{"compound": "ordered Hf0.5Zr0.5Au", "space_group": "#99", "method": "DFT (r2SCAN)", "net spin moment [μB/atom]": 0.00}
{"compound": "CuSbS", "space_group": "Pnma", "method": "DFT (r2SCAN)", "net spin moment [μB/atom]": 0.00}